Q: What does r2SCAN+rVV10 give for the etch step (*O)SiF3 + CF3(g) → *OCF3 + SiF3(g) (CF3• breaking the last Si-O back bond, from the O side; once the site has reacted with 1 HF) on amorphous-phase SiO2, θ(F) = 4.1 nm⁻² (at a site where one Si atom starts bonded to F at 1.56, F at 1.56, F at 1.57, O at 1.60 Å, 1.45 nm² cell) (remark: one patch of a glass that a learned potential made; one site of one small amorphous model; the surface is metastable, as it has a lower form)?
A: The length of the new O-C bond in the product is 1.34 Å.